Simulation summary

cubic ScZrMn4 (F-43m); r²SCAN; ε″ (interband, 3 eV): 15; ε″ (interband, 5 eV): 7.6
orthorhombic Au2CuSi (Imm2); r²SCAN; ε″ (interband, 0.5 eV): 50; ε″ (interband, 0.75 eV): 52; ε″ (interband, 1 eV): 41; ε″ (interband, 1.25 eV): 27; ε″ (interband, 1.5 eV): 21; ε″ (interband, 2 eV): 23
tetragonal Li2HfAl9 (P4/mmm); r²SCAN; ε″ (interband, 0.5 eV): 52; ε″ (interband, 0.75 eV): 53; ε″ (interband, 1 eV): 53; ε″ (interband, 1.25 eV): 53; ε″ (interband, 1.5 eV): 51; ε″ (interband, 2 eV): 35
tetragonal Ti2Co2Ir2ZnIn (P-4m2); r²SCAN; ε″ (interband, 0.5 eV): 26; ε″ (interband, 0.75 eV): 33; ε″ (interband, 1 eV): 25; ε″ (interband, 1.25 eV): 15; ε″ (interband, 1.5 eV): 16; ε″ (interband, 2 eV): 22
hexagonal RbPtP (P-6m2); r²SCAN+rVV10; ε″ (interband, 3 eV): 1.7; ε″ (interband, 5 eV): 3.4
tetragonal Ca2Pd5Zn2Ga (P4/mbm); r²SCAN; ε″ (interband, 0.5 eV): 41; ε″ (interband, 0.75 eV): 29; ε″ (interband, 1 eV): 45; ε″ (interband, 1.25 eV): 40; ε″ (interband, 1.5 eV): 23; ε″ (interband, 2 eV): 11
cubic In7Ga (Fm-3m); r²SCAN; ε″ (interband, 0.5 eV): 78; ε″ (interband, 0.75 eV): 33; ε″ (interband, 1 eV): 25; ε″ (interband, 1.25 eV): 27; ε″ (interband, 1.5 eV): 42; ε″ (interband, 2 eV): 14
rhombohedral LaMg2CuAu4 (R-3m); r²SCAN; ε″ (interband, 0.5 eV): 49; ε″ (interband, 0.75 eV): 27; ε″ (interband, 1 eV): 33; ε″ (interband, 1.25 eV): 45; ε″ (interband, 1.5 eV): 36; ε″ (interband, 2 eV): 15
orthorhombic Rh5Sn3 (Pbam); r²SCAN; ε″ (interband, 3 eV): 11; ε″ (interband, 5 eV): 8.4
tetragonal SrRh2SiP (I4mm); r²SCAN; ε″ (interband, 3 eV): 11; ε″ (interband, 5 eV): 6.3
orthorhombic Mg6NiAg5 (Immm); r²SCAN; ε″ (interband, 3 eV): 4.6; ε″ (interband, 5 eV): 2.8
monoclinic Mg2PdSi2 (C2/m); r²SCAN; ε″ (interband, 3 eV): 22; ε″ (interband, 5 eV): 6.6
tetragonal MgAu5Ga (P4/mmm); r²SCAN; ε″ (interband, 3 eV): 7.2; ε″ (interband, 5 eV): 4.0
tetragonal YTiIr2Al (I-4m2); r²SCAN; ε″ (interband, 0.5 eV): 38; ε″ (interband, 0.75 eV): 60; ε″ (interband, 1 eV): 32; ε″ (interband, 1.25 eV): 23; ε″ (interband, 1.5 eV): 18; ε″ (interband, 2 eV): 16
Heusler Rh2MnGe; r²SCAN; ε″ (interband, 0.5 eV): 19; ε″ (interband, 0.75 eV): 20; ε″ (interband, 1 eV): 17; ε″ (interband, 1.25 eV): 16; ε″ (interband, 1.5 eV): 17; ε″ (interband, 2 eV): 16
orthorhombic CaPd5Si2 (Immm); r²SCAN; ε″ (interband, 3 eV): 9.0; ε″ (interband, 5 eV): 4.9
NaCl-type YP; r²SCAN; ε″ (interband, 0.5 eV): 0.38; ε″ (interband, 0.75 eV): 0.83; ε″ (interband, 1 eV): 7.7; ε″ (interband, 1.25 eV): 10; ε″ (interband, 1.5 eV): 11; ε″ (interband, 2 eV): 10
monoclinic TaNb3N (P2/m); r²SCAN; ε″ (interband, 0.5 eV): 76; ε″ (interband, 0.75 eV): 49; ε″ (interband, 1 eV): 36; ε″ (interband, 1.25 eV): 37; ε″ (interband, 1.5 eV): 36; ε″ (interband, 2 eV): 24
cubic AgRh2Te4 (Fd-3m); r²SCAN+rVV10; ε″ (interband, 0.5 eV): 8.5; ε″ (interband, 0.75 eV): 23; ε″ (interband, 1 eV): 23; ε″ (interband, 1.25 eV): 9.3; ε″ (interband, 1.5 eV): 11; ε″ (interband, 2 eV): 18
orthorhombic Zr2Co2Ga (Immm); r²SCAN; ε″ (interband, 3 eV): 16; ε″ (interband, 5 eV): 10
tetragonal Hf4MnRu3 (P4/mmm); r²SCAN; ε″ (interband, 3 eV): 20; ε″ (interband, 5 eV): 14
monoclinic Ca2Rh2Zn3Ga (Cm); r²SCAN; ε″ (interband, 3 eV): 8.4; ε″ (interband, 5 eV): 4.0
orthorhombic Y4PS3 (Cmmm); r²SCAN; ε″ (interband, 3 eV): 2.0; ε″ (interband, 5 eV): 4.9
Ba3Ga2SnGe (Imm2); r²SCAN; ε″ (interband, 3 eV): 12; ε″ (interband, 5 eV): 6.0
monoclinic Ta5Nb4In2 (C2/m); r²SCAN; ε″ (interband, 0.5 eV): 100; ε″ (interband, 0.75 eV): 66; ε″ (interband, 1 eV): 46; ε″ (interband, 1.25 eV): 31; ε″ (interband, 1.5 eV): 27; ε″ (interband, 2 eV): 23
hexagonal CaAgSi (P-6m2); r²SCAN; ε″ (interband, 3 eV): 11; ε″ (interband, 5 eV): 7.1
CaW2Al4 (I4/mmm); r²SCAN; ε″ (interband, 3 eV): 11; ε″ (interband, 5 eV): 14
MgTa2Ni9 (P4/mmm); r²SCAN; ε″ (interband, 0.5 eV): 8.4; ε″ (interband, 0.75 eV): 19; ε″ (interband, 1 eV): 38; ε″ (interband, 1.25 eV): 47; ε″ (interband, 1.5 eV): 56; ε″ (interband, 2 eV): 39
orthorhombic ZrTa14W (Cmmm); r²SCAN; ε″ (interband, 0.5 eV): 66; ε″ (interband, 0.75 eV): 21; ε″ (interband, 1 eV): 12; ε″ (interband, 1.25 eV): 9.6; ε″ (interband, 1.5 eV): 8.5; ε″ (interband, 2 eV): 7.1
VCrCoIr (Pmmm); r²SCAN; ε″ (interband, 3 eV): 27; ε″ (interband, 5 eV): 8.1
Nb6SbTe (Pm-3); r²SCAN; ε″ (interband, 0.5 eV): 46; ε″ (interband, 0.75 eV): 47; ε″ (interband, 1 eV): 40; ε″ (interband, 1.25 eV): 39; ε″ (interband, 1.5 eV): 40; ε″ (interband, 2 eV): 36
tetragonal SrPd6As2 (P4/mmm); r²SCAN; ε″ (interband, 3 eV): 8.3; ε″ (interband, 5 eV): 4.3